| crystal | symmetry | system | theory | remark | result |
|---|---|---|---|---|---|
| trigonal Mo<sub>2</sub>NbS<sub>3</sub>Se<sub>3</sub> | P3m1 | - | DFT (LDA) | - | DOS within ~0.4 eV of E<sub>F</sub> 0.261 states/eV per atom |
| purple plague (Al<sub>2</sub>Au) | Fm-3m | (111) surface, 13.9 Å thick layer | DFT-PBEsol | - | DOS within ~0.2 eV of E<sub>F</sub> 0.433 states/eV per atom |
| Bi<sub>4</sub>S<sub>6</sub>Sb<sub>2</sub>Te<sub>3</sub> | - | atomically thin sheet | BLYP | doubtful: it includes the strain energy of another functional's geometry | formation enthalpy -0.16 eV atom⁻¹ |
| CdI2-type HfSe<sub>2</sub> | - | atomically thin sheet, layer count 2 | PBE+D3(BJ) | - | cleavage energy E<sub>cl</sub> 0.45 J/m² |